DFT results

| Formula | Space group | System | Method | Remark | Result |
|---|---|---|---|---|---|
| rock-salt vanadium nitride | - | at the lattice parameters of VO | LDA | - | D(E) averaged from about 0.2 eV below to about 0.2 eV above EF 0.863 states/eV per atom; average vF 4.361 10⁵ m/s; maximum site-projected spin moment 0.000 Bohr magnetons |
| L21 MnCo2Sb | - | - | r²SCAN | doubtful | D(E) averaged from about 0.2 eV below to about 0.2 eV above EF 0.191 states/eV per atom; spin polarisation in the vicinity of the Fermi level 99.95 % |
| MnAl3O6 | R3 | - | r²SCAN | - | D(E) averaged from about 0.2 eV below to about 0.2 eV above EF 0.433 states/eV per atom; spin polarisation in the vicinity of the Fermi level 100 %; maximum site-projected spin moment 3.783 Bohr magnetons |
| InH2F | P4/mmm | -1.5% uniaxial strain along [001] | GGA-PBEsol | - | D(E) averaged from about 0.2 eV below to about 0.2 eV above EF 0.067 states/eV per atom; strain-induced change in total energy 2.636 meV atom⁻¹; uniaxial stress (+ tensile, − compressive) -3.680 GPa |
| Ta2Nb2CN3 | P3m1 | - | optB88-vdW | - | D(E) averaged from about 0.2 eV below to about 0.2 eV above EF 0.273 states/eV per atom |
| SnSTe | - | 2D slab | GGA-PBE | - | D(E) averaged from about 0.2 eV below to about 0.2 eV above EF 0.659 states/eV per atom |
| dhcp aluminum | - | - | r²SCAN | - | D(E) averaged from about 0.2 eV below to about 0.2 eV above EF 0.371 states/eV per atom |
| Ti2Mo2CN3 | P3m1 | under uniaxial strain of -0.5% in the [0001] direction | rev-vdW-DF2 | doubtful | D(E) averaged from about 0.2 eV below to about 0.2 eV above EF 0.639 states/eV per atom; spin polarisation in the vicinity of the Fermi level -10.56 %; maximum site-projected spin moment 0.374 Bohr magnetons |
| Ti | Im-3m | - | revPBE | - | D(E) averaged from about 0.2 eV below to about 0.2 eV above EF 2.384 states/eV per atom; average vF 2.901 10⁵ m/s |
| Fe2CoPtNi4 | Pmmm | - | GGA-PBEsol | - | D(E) averaged from about 0.2 eV below to about 0.2 eV above EF 0.646 states/eV per atom; spin polarisation in the vicinity of the Fermi level -46.62 %; maximum site-projected spin moment 2.831 Bohr magnetons |
| ordered NiP0.5As0.5 | C2/m | +0.8% (100) biaxial strain | r²SCAN | - | D(E) averaged from about 0.2 eV below to about 0.2 eV above EF 0.411 states/eV per atom |
| Ti3BC2 | I4/mmm | at 16 GPa | optB88-vdW | - | D(E) averaged from about 0.2 eV below to about 0.2 eV above EF 0.270 states/eV per atom |
| NbW2Mo2 | Fmmm | under uniaxial strain of +1% in the [100] direction | GGA-PBE | - | D(E) averaged from about 0.2 eV below to about 0.2 eV above EF 0.491 states/eV per atom; strain-induced change in total energy 1.631 meV atom⁻¹; uniaxial stress (+ tensile, − compressive) 3.479 GPa |
| TaTiS4 | - | sheet | GGA-PBE | - | D(E) averaged from about 0.2 eV below to about 0.2 eV above EF 0.639 states/eV per atom; spin polarisation in the vicinity of the Fermi level 18.20 %; maximum site-projected spin moment 0.203 Bohr magnetons |
| Pd3NiGe4 | Pm | under an applied pressure of 10 GPa | RPBE | - | D(E) averaged from about 0.2 eV below to about 0.2 eV above EF 0.284 states/eV per atom |
| ordered Ta0.25Nb0.75Bi | Pmm2 | under uniaxial strain of +1% in the [001] direction | GGA-PBE | doubtful | D(E) averaged from about 0.2 eV below to about 0.2 eV above EF 0.313 states/eV per atom |
| ZrNbO4 | P4/mmm | under uniaxial strain of +0.8% in the [001] direction | GGA-PBE | - | D(E) averaged from about 0.2 eV below to about 0.2 eV above EF 0.761 states/eV per atom; strain-induced change in total energy 0.820 meV atom⁻¹; uniaxial stress (+ tensile, − compressive) 3.388 GPa |
| Zr3AlN | Cmcm | - | LDA | - | D(E) averaged from about 0.2 eV below to about 0.2 eV above EF 0.623 states/eV per atom |
| CaPd5 | P6/mmm | at the lattice parameters of SrPd5 | GGA-PBE | - | D(E) averaged from about 0.2 eV below to about 0.2 eV above EF 0.865 states/eV per atom |
| TaNb2CN2 | Imm2 | - | r²SCAN | - | D(E) averaged from about 0.2 eV below to about 0.2 eV above EF 0.295 states/eV per atom |
| GePb3C3Sn | Pm | -1% biaxial strain in the (100) plane | LAK | - | D(E) averaged from about 0.2 eV below to about 0.2 eV above EF 0.154 states/eV per atom |
| ThPt2Si2 | I4/mmm | -3.6% (100) biaxial strain | r²SCAN | - | D(E) averaged from about 0.2 eV below to about 0.2 eV above EF 0.413 states/eV per atom; strain-induced change in total energy 47.23 meV atom⁻¹; mean in-plane stress σ∥ (positive = tensile) -12.32 GPa |
| HfRuN2 | P3m1 | - | GGA-PBE | doubtful: the cells may differ in a second way, such as a distortion that only some of them made, so their differences needn't come from the stated change | D(E) averaged from about 0.2 eV below to about 0.2 eV above EF 0.260 states/eV per atom |
| Pd3HgCd3Sn | Pm | -1% biaxial strain in the (100) plane | GGA-PBE | - | D(E) averaged from about 0.2 eV below to about 0.2 eV above EF 0.333 states/eV per atom; mean in-plane stress σ∥ (positive = tensile) -1.445 GPa |